Simulation summary

Task: estimate the r²SCAN result for Irᵢ diffusion in V₂N (divanadium nitride) in P3̄1m (remark: not checked against measurements).
Answer: migration energy in the (001) plane 2.72 eV, Em (3D), upper bound 3.33 eV and transition-state solution energy of Ir, highest saddle, vs. elemental bulk Ir 7.34 eV

Task: estimate the GGA-PBEsol result for Mo migration by the interstitial mechanism in HfSiO4 in I41/amd (path: the lowest for long-range travel along one line, charge +2) (remark: not checked against measurements).
Answer: migration barrier 1.03 eV and pressure derivative of the migration barrier, dE_m/dP 2.4 Å^3

Q: What does RPBE give for diffusion of the pair of substitutional P and a vacancy on Si sites in bulk C11b WSi2 (remark: not checked against measurements)?
A: The migration energy is 0.89 eV.

Task: estimate the RPBE on r2SCAN geometries result for Beᵢ diffusion in Ti₃SiC₂ (titanium silicocarbide) in P6₃/mmc (remark: not checked against measurements).
Answer: migration energy in the (001) plane 0.83 eV, Em (3D), upper bound 4.41 eV and transition-state solution energy of Be, highest saddle, vs. elemental bulk Be 1.23 eV

Task: estimate the optB86b-vdW on r2SCAN geometries result for vacancy-mediated migration of bismuth in Mo₃Al in Pm3̄n (replacing molybdenum, with a molybdenum-site vacancy as its partner) (remark: not checked against measurements; an upper bound; activation energies built on it missed their lab check).
Answer: 3D migration barrier 4.26 eV and energy of the highest solute–vacancy exchange transition state above the lowest-energy solute–vacancy pair 3.25 eV

Q: What does RPBE give for diffusion of the pair of substitutional Ru and a vacancy on Al sites along the coincidence interface of Al3Sc(111) with O-terminated α-quartz SiO2(0001) (matched at 3:4 surface cells, rotated by 30°, SiO2 strained by 1.7% and 1.7%) (remark: the same calculation in r2SCAN missed its lab check; an idealized interface; a lower structure may exist)?
A: The barrier height for diffusive migration along [101̄] is 2.02 eV, the barrier height for diffusive migration along [1̄21̄] is 2.02 eV, the migration barrier along the easiest direction, referenced to bulk is 0.19 eV and the migration barrier in the easiest direction minus the bulk's, plus the segregation energy is -2.10 eV.

Q: What does RPBE give for diffusion of the pair of substitutional Sb and a vacancy on Si sites in bulk tetragonal MoSi2 (remark: the same calculation in r2SCAN missed its lab check)?
A: The migration energy is 0.89 eV.

Task: estimate the PBEsol on r2SCAN geometries result for Feᵢ diffusion in Ni₃Si (trinickel silicide) in Pm3̄m (remark: not checked against measurements).
Answer: migration energy in the (001) plane 0.31 eV, 3D migration barrier 1.32 eV, transition-state solution energy of Fe, highest saddle, vs. elemental bulk Fe 4.54 eV, energy cost of the true interstitial over the most stable form, where it replaces a host atom on its site 0.13 eV and direct interstitial hopping barrier (no intermediate substitutional configuration) 1.09 eV

Task: estimate the optB86b-vdW on r2SCAN geometries result for Liᵢ diffusion in TiB₂ (titanium diboride) in P6/mmm (remark: not checked against measurements).
Answer: migration energy in the (001) plane 0.35 eV and 3D migration barrier 1.78 eV

Q: What does RPBE on r2SCAN geometries give for vacancy-mediated migration of sodium in NbAl₃ (niobium trialuminide) in I4/mmm (replacing aluminum, with an aluminum-site vacancy as its partner) (remark: not checked against measurements; an upper bound; activation energies built on it missed their lab check)?
A: The migration energy in the (001) plane is 1.21 eV, the Em (3D), upper bound is 1.67 eV and the energy of the highest solute–vacancy exchange transition state above the lowest-energy solute–vacancy pair is 0.62 eV.

Q: What does PBEsol on r2SCAN geometries give for Ge migration by the vacancy mechanism in Zr in P63/mmc (on Zr's site, paired with a vacancy of Zr) (remark: not checked against measurements)?
A: The migration energy in the (001) plane is 1.12 eV, the Em (3D), upper bound is 1.25 eV, the energy of the highest solute–vacancy exchange transition state above the lowest-energy solute–vacancy pair is 1.12 eV and the solute–vacancy binding energy (positive = attractive) is 0.17 eV.

Q: What does r²SCAN give for diffusion of the pair of substitutional S and a vacancy on Sc sites in bulk Al3Sc (remark: this method missed its lab check; a path might leave an antisite behind)?
A: The migration energy is 3.22 eV.

Q: What does GGA-PBEsol give for diffusion of aluminum-site zinc via aluminum vacancies in theta-aluminum oxide in C2/m (path: the lowest for long-range travel along one line, charge -4) (remark: the pair may not be bound; not checked against measurements)?
A: The migration barrier is 2.44 eV.

Q: What does RPBE on r2SCAN geometries give for vacancy-mediated migration of gold in RuTi in Pm3̄m (replacing titanium, with a titanium-site vacancy as its partner) (remark: not checked against measurements; an upper bound; activation energies built on it missed their lab check)?
A: The 3D migration barrier is 2.37 eV and the energy of the highest solute–vacancy exchange transition state above the lowest-energy solute–vacancy pair is 2.29 eV.

Task: estimate the optB86b-vdW on r2SCAN geometries result for vacancy-mediated migration of scandium in AuAl₂ (purple gold) in Fm3̄m (replacing aluminum, with an aluminum-site vacancy as its partner) (remark: not checked against measurements; activation energies built on it missed their lab check).
Answer: 3D migration barrier 0.93 eV and energy of the highest solute–vacancy exchange transition state above the lowest-energy solute–vacancy pair 0.44 eV

Task: estimate the r²SCAN result for interstitial vanadium diffusion in CoSi₂ (cobalt disilicide) in Fm3̄m (remark: not checked against measurements).
Answer: 3D migration barrier 3.34 eV and transition-state solution energy of V, highest saddle, vs. elemental bulk V 2.40 eV